{"compound": "CHCCHCCCHCHO* → CHCCHCCCHCO* + H* on Ru(10-11)", "method": "rev-vdW-DF2", "remark": "not checked against measurements", "reaction energy E_rxn, non-interacting separate adsorbates [eV]": -0.61}
{"compound": "MoO2Cl2* + BH2* → MoO2Cl* + BH2Cl* on Mo(110)", "method": "rev-vdW-DF2", "remark": "this method puts whole depositions too far uphill", "reaction energy E_rxn, non-interacting separate adsorbates [eV]": 0.54}